DFT results

## orthorhombic Zr3B4 (Immm), with the lattice vectors of Ti3B4
WC results
density of states within about 0.2 eV of the Fermi energy: 0.399 states/eV per atom

## tetragonal Ba3Ti2S6 (I4/mmm), -1% (001) biaxial strain
DFT-HSE06 results
remark: doubtful: the run may have ended in a false, metastable or unconverged electronic or spin state
density of states within about 0.4 eV of the Fermi energy: 0.455 states/eV per atom
spin polarisation near the Fermi level: 39.86 %
largest single-site spin moment (m_max): 0.222 Bohr magnetons